hexagonal Hf5Al3N (10-10)/orthorhombic Sc2Te3 (001) Schottky contact | r²SCAN+rVV10 with HSE06 band edges (remark: this method failed a lab check: a barrier's change between two metals on one substrate) | electron barrier: 0.12 eV | hole barrier: 0.21 eV
MoS2 monolayer channel with an amorphous Dy0.7Hf0.3O1.65 dielectric | r²SCAN with hybrid band edges (remark: a learned potential made the glass; this method failed its lab check; 4f levels left out) | electron barrier: 3.273 eV | hole barrier: 0.509 eV